| formula | space group | functional | result |
|---|---|---|---|
| Pt6CuZn3 | P21/m | r2SCAN | asymmetry parameter of the electric field gradient at Cu 0.08 |
| Co1 Ir2 Ni3 | Fddd | r2SCAN | asymmetry parameter of the electric field gradient at Co 0.60; EFG tensor eigenvalue V_zz for Ir -2.29 ×10²¹ V/m²; asymmetry parameter of the electric field gradient at Ir 0.82 |
| Ca2 Ir1 Rh3 | P6_3/mmc | r2SCAN | asymmetry parameter of the electric field gradient at Rh 0.29 |
| Fe1 Ir4 Ru4 | I4/mmm | r2SCAN | asymmetry parameter of the electric field gradient at Ru 0.10 |
| Mo2Ir5Pd | Amm2 | r2SCAN | asymmetry parameter of the electric field gradient at Pd 0.03 |
| ordered Rb0.5Li0.5OsO4 | C2/m | r2SCAN | asymmetry parameter of the electric field gradient at Li 0.09 |
| Co1 Mn1 Pt6 | C2/m | r2SCAN | asymmetry parameter of the electric field gradient at Mn 0.08 |
| Pt6 Sc1 U1 | P4/mmm | r2SCAN | asymmetry parameter of the electric field gradient at Sc 0.90 |
| Cr2 Nb1 Pt8 | Immm | r2SCAN | asymmetry parameter of the electric field gradient at Cr 0.84 |
| Sr8NiAu2 | C2/m | r2SCAN | asymmetry parameter of the electric field gradient at Ni 0.37; EFG tensor eigenvalue V_zz for Au -10.9 ×10²¹ V/m²; asymmetry parameter of the electric field gradient at Au 0.35 |
| Au1 C2 Co1 V4 | P-6m2 | r2SCAN | asymmetry parameter of the electric field gradient at Co 0.18; EFG tensor eigenvalue V_zz for Au -17.2 ×10²¹ V/m²; asymmetry parameter of the electric field gradient at Au 0.03 |
| Sb2 Sr1 | P2_1/m | r2SCAN+rVV10 | asymmetry parameter of the electric field gradient at Sr 0.14 |